Calculated properties

Within r2SCAN, an In atom (bonded to 5 O; to 6 O without the defect; 2.87 Å from the defect) at an O vacancy (charge +2; the missing O was bonded to 3 In and 1 Ga; nearest metals In at 2.2 Å, Ga at 2.2 Å, In at 2.4 Å, In at 2.9 Å and Zn at 3.5 Å) in InGaZnO4 (amorphous) (remark: such values missed their lab check, which had only other elements; a learned potential made the glass) is found to have a ¹¹⁵In nuclear quadrupole coupling constant (C_Q) of 214 MHz and a quadrupole asymmetry parameter η of 0.52.